DFT results

Compound, Space group, Case, Method, Remark, Result
tin silicide (Sn₂Si₃), "C2/m, no. 12", "Al dopant on a Sn site (Al_{Sn}) (next to 1 Si and 3 Sn), 1 in 12", r²SCAN, -, electronic density of states near the Fermi level (within about 0.4 eV) 0.090 states/eV per atom
molybdenum nitride (MoN), "P6₃/mmc, no. 194", -, PBE, -, electronic density of states near the Fermi level (within about 0.4 eV) 0.426 states/eV per atom
Si₇C, "Amm2, no. 38", "Sb dopant on a Si site (Sb_{Si}) (site 5 of 5), 1 in 28", GFN1-xTB (tight binding), -, electronic density of states near the Fermi level (within about 0.4 eV) 0.202 states/eV per atom
Zr₄Nb₂C₃N₃, "Pm, no. 6", -, PBE, -, electronic density of states near the Fermi level (within about 0.4 eV) 0.287 states/eV per atom
BaPd₂PSb, "P4mm, no. 99", -, optB86b-vdW, doubtful, electronic density of states near the Fermi level (within about 0.4 eV) 0.409 states/eV per atom
Cu-Sn compound Cu₃Sn, "P6₃/mmc, no. 194", "In dopant on a Sn site (In_{Sn}), 1 in 6", PW91, -, electronic density of states near the Fermi level (within about 0.4 eV) 0.269 states/eV per atom
titanium gallium tin germanide (Ti₂Ga₂SnGe), "P4mm, no. 99", "As dopant on a Sn site (As_{Sn}), 1 in 4", PBEsol, -, electronic density of states near the Fermi level (within about 0.4 eV) 0.514 states/eV per atom
SnGe₆Si₃, "R3m, no. 160", "Bi dopant on a Ge site (Bi_{Ge}) (site 3 of 6), 1 in 18", r²SCAN, -, electronic density of states near the Fermi level (within about 0.4 eV) 0.145 states/eV per atom
cobalt nickel silicide (CoNi₃Si₂), "Pmc2₁, no. 26", -, rSCAN, -, electronic density of states near the Fermi level (within about 0.4 eV) 0.488 states/eV per atom
titanium molybdenum sulfide (TiMoS₄), "R3m, no. 160", -, r2SCAN+D3(BJ), -, electronic density of states near the Fermi level (within about 0.4 eV) 0.272 states/eV per atom
HfNi2Si2, I4/mmm, -, LDA, -, electronic density of states near the Fermi level (within about 0.4 eV) 0.528 states/eV per atom
cobalt nickel silicide (CoNi₃Si₄), "Pmn2₁, no. 31", -, r2SCAN+rVV10, -, electronic density of states near the Fermi level (within about 0.4 eV) 0.264 states/eV per atom
lithium manganese arsenide (LiMnAs), "P4/nmm, no. 129", "Zn dopant on a Li site (Zn_{Li}), 1 in 8", RPBE, doubtful, electronic density of states near the Fermi level (within about 0.4 eV) 0.283 states/eV per atom
Sr-Ag-Ga compound SrAg₂Ga, "R-3m, no. 166", -, r²SCAN, doubtful, electronic density of states near the Fermi level (within about 0.4 eV) 0.431 states/eV per atom
W-Nb compound WNb₂, "P-3m1, no. 164", "vanadium dopant on a W site, under +1% of biaxial strain in the (0001) plane ({111} on the underlying cubic axes), 1 in 9", r2SCAN+rVV10, -, electronic density of states near the Fermi level (within about 0.4 eV) 0.913 states/eV per atom
Hf₂CSn MAX phase, "P6₃/mmc, no. 194", "Y dopant on a Hf site (Y_{Hf}), 25% Y", LDA (VWN), -, electronic density of states near the Fermi level (within about 0.4 eV) 0.335 states/eV per atom
Pt₃PdGe₂Si₂, "Pm, no. 6", "Al dopant on a Ge site (Al_{Ge}) (next to 2 Ge, 2 Pd and 4 Pt), 25% Al", PBEsol, -, electronic density of states near the Fermi level (within about 0.4 eV) 0.243 states/eV per atom
Th₂SbN₂, "I4/mmm, no. 139", "Sn dopant on a Sb site (Sn_{Sb}), under -2% of biaxial strain in the (001) plane, 1 in 5", r2SCAN+SOC, -, electronic density of states near the Fermi level (within about 0.4 eV) 0.262 states/eV per atom
Os, P63/mmc, "neutral N interstitial, under +1.5% of biaxial strain in the (0001) plane, 36-atom cell", r²SCAN, -, electronic density of states near the Fermi level (within about 0.4 eV) 0.552 states/eV per atom
CSi₉, "I-4m2, no. 119", "neutral Si vacancy (V_{Si}) (site 5 of 5), 50-atom cell", r²SCAN, -, electronic density of states near the Fermi level (within about 0.4 eV) 0.036 states/eV per atom
MoRe3S4Te4, R3m, "neutral S vacancy (next to 1 Mo and 2 Re), 24-atom cell", PW91, -, electronic density of states near the Fermi level (within about 0.4 eV) 0.364 states/eV per atom
La-Al compound LaAl₆, "P4/nbm, no. 125", "Ba dopant on a La site (Ba_{La}), 1 in 4", AM05, -, electronic density of states near the Fermi level (within about 0.4 eV) 0.303 states/eV per atom
Hf3VSe8, -, sheet, PBEsol, doubtful, electronic density of states near the Fermi level (within about 0.4 eV) 0.421 states/eV per atom
GaAlBi2, P3m1, "Si substituting for Ga, under +2% of biaxial strain in the (0001) plane, 11.1% Si", RPBE, -, electronic density of states near the Fermi level (within about 0.4 eV) 0.138 states/eV per atom
Ru-Co compound RuCo, "P3m1, no. 156", "Fe dopant on a Co site (Fe_{Co}) (site 1 of 4), 25% Fe", PBEsol, -, electronic density of states near the Fermi level (within about 0.4 eV) 1.126 states/eV per atom; DOS spin polarization near E_F -3.47 %; M_tot per cell 3.247 μ_B; largest atomic spin magnetic moment 1.396 μ_B
NbWTe₂Se₂, -, two-dimensional (2D) nanosheet, r²SCAN, doubtful, electronic density of states near the Fermi level (within about 0.4 eV) 0.500 states/eV per atom
titanium aluminum carbide (Ti₅Al₂C₃), "R-3m, no. 166", "B dopant on a C site (B_{C}) (site 1 of 2), 16.7% B", PBE, -, electronic density of states near the Fermi level (within about 0.4 eV) 0.443 states/eV per atom
AlBNP, Pmm2, "C substituting for N, 12.5% C", r²SCAN, "doubtful: the cells may differ in a second way, such as a distortion that only some of them made, so their differences needn't come from the stated change", electronic density of states near the Fermi level (within about 0.4 eV) 0.138 states/eV per atom
C15 HfZn₂, -, "Mo dopant on a Hf site (Mo_{Hf}), 1 in 8", LDA, -, electronic density of states near the Fermi level (within about 0.4 eV) 0.854 states/eV per atom
Ti-Ta-Al compound TiTaAl₂, "C2/m, no. 12", "neutral Ti vacancy (V_{Ti}) (next to 8 Al, 2 Ta and 2 Ti), 36-atom cell", r²SCAN, -, electronic density of states near the Fermi level (within about 0.4 eV) 0.584 states/eV per atom
titanium vanadium aluminum carbide (TiV₃Al₂C₂), "P3m1, no. 156", "Ga dopant on an Al site (Ga_{Al}) (next to 6 Al and 6 V), 1 in 8", r²SCAN, -, electronic density of states near the Fermi level (within about 0.4 eV) 0.489 states/eV per atom
A15 Ti₃Ir, "Pm-3n, no. 223", "Cd dopant on an Ir site (Cd_{Ir}), 12.5% Cd", PBE, -, electronic density of states near the Fermi level (within about 0.4 eV) 1.301 states/eV per atom